amorphous InGaZnO₄, H atom (neighbours Zn at 1.66 Å (which has 3 O), Zn at 1.69 Å (3 O); nearest O at 2.62 and 2.89 Å) at interstitial H (charge -1; as H on metal; nearest metals Zn at 1.7 Å, Zn at 1.7 Å, Ga at 2.8 Å, Zn at 3.4 Å and Ga at 3.5 Å) by HSE06 on r²SCAN geometries (remark: such values missed their lab check, which had only other elements; a learned potential made the glass; usually not the lowest form at this charge; includes a lasting rearrangement of the glass) → quadrupole coupling C_Q of ²H 0.064 MHz, field-gradient asymmetry η 0.45